Calculated properties

According to WC, cubic Al3Y (No. 221) (on the lattice of Mg3Y) has a density of states N(E) averaged over approximately EF ± 0.2 eV of 0.553 states/eV per atom.